## orthorhombic NH4F·NH3 (Pca21, #29)
r²SCAN+rVV10 results
rms displacement at 298 K (F, a): 0.176 Å
rms displacement at 298 K (F, b): 0.189 Å
rms displacement at 298 K (F, c): 0.171 Å

## monoclinic ZrTeSeS (P21/m, #11)
r²SCAN+rVV10 results
elastic constant (C25): 0.6 GPa